Q: What does HSE06 give for a (10-10)-oriented film of Ca6AuSb2 (about 14 Å thick (on the ordered crystal's own axes)) (remark: doubtful: this k-mesh is coarse for a metal)?
A: The work function is 2.68 eV.

Task: estimate the PBEsol result for the (0 1 0) surface of SiC [Amm2] (6.3 Å film).
Answer: work function 4.51 eV
In experiments on SiC (4H, P63mc), the work function is 4.5 eV.

Task: estimate the r2SCAN result for the (0 1 0) surface of Zr6N5O [C2/m] (4.8 Å film).
Answer: work function 3.48 eV

Task: estimate the r2SCAN result for the (11-20) surface of Ti2RhNiSb2 [R3m] (6.3 Å film).
Answer: work function 4.22 eV

Q: What does HSE06 give for the (1 1 0) surface of Au6CuIn2 [P4_2/mnm] (12.5 Å film)?
A: The work function is 4.65 eV.

Task: estimate the v2-sregTM result for the (10-11) surface of Mo2Al [P-3m1] (6.6 Å film).
Answer: work function 3.96 eV

Task: estimate the PBEsol+SOC result for the (0 0 1) surface of MnGaSn [I4/mmm] (12.2 Å film).
Answer: work function 4.70 eV

Q: What does PBEsol give for the (1 0 0) surface of Ag2Zn2Sn [P4/mbm] (7.8 Å film)?
A: The work function is 4.37 eV.

Q: What does PBEsol give for the (1 0 0) surface of O'3-NaNiO2 (10.0 Å film)?
A: The work function is 5.18 eV.

Q: What does r2SCAN give for the (1 0 1) surface of γ-ZrH (10.8 Å film)?
A: The work function is 3.91 eV.

Q: What does HSE06 give for the (10-10) surface of Sc6IrSb2 [P-62m] (13.2 Å film)?
A: The work function is 3.15 eV.

Q: What does PBEsol give for the (10-11) surface of CoNi4 [R-3m] (4.2 Å film)?
A: The work function is 4.91 eV.

Q: What does PBEsol give for the (100) surface of AuAsTe [C2/m] (5.9 Å film)?
A: The work function is 4.30 eV.

Q: What does PBEsol give for the (1 1 0) surface of Sc5Ru4Au [P4/mmm] (6.8 Å film)?
A: The work function is 4.19 eV.

Task: estimate the r2SCAN+rVV10 result for the (001) surface of Sn3Se4 [C2/m] (18.6 Å film).
Answer: work function 5.08 eV

Task: estimate the PBEsol result for a (11-20)-oriented film of CTa2 (about 8 Å thick).
Answer: work function 3.68 eV